Computed values

Formula; Case; Theory; Remark; lg(k/s⁻¹) for passage over the barrier from the adsorbed state at 100 °C; lg(k/s⁻¹) for passage over the barrier from the adsorbed state at 200 °C; lg(k/s⁻¹) for passage over the barrier from the adsorbed state at 300 °C; lg(k/s⁻¹) for passage over the barrier from the adsorbed state at 400 °C
OH-terminated α-cristobalite SiO2(101) with 4.9 OH nm⁻² as single silanols; "reaction Ga-O-H* + Zr(NMe2)4 → Ga-O-Zr(NMe2)3* + HNMe2 (next cycle's ligand exchange; following O-H* + GaMe3 → O-GaMe2* + CH4 and then O-GaMe2* + H2O → O-GaMe(OH)* + CH4 and then O-GaMe(OH)* + H2O → O-Ga(OH)2* + CH4; the grafted Ga is bonded to one O and one OH of the surface), A_cell = 1.63 nm²"; transition-state theory on r2SCAN+rVV10; "this method missed its lab check on barriers; a lower path may exist; other bonds change too; the products lie above the transition state; the starting surface has a lower form"; 5.7; 7.3; 8.3; 9.0